{"formula": "α-cristobalite SiO2(101) surface with 4.9 single silanol groups per nm²", "case": "gain peak (mostly the bend of OH bonded to Hf and Si) in the infrared difference spectrum (after less before, reacting groups only, field normal to the surface, 20 cm-1 line width) of the step O-HfCl3* + H2O2 → O-HfCl2(OOH)* + HCl (earlier: HfCl4 binds at O-H and loses Cl as HCl), 1.6 nm² cell", "xc": "r²SCAN+rVV10", "remark": "not checked against measurements; the product may have lower forms", "ΔI_IR gained per cell (equal-height single line) [km/mol]": 110}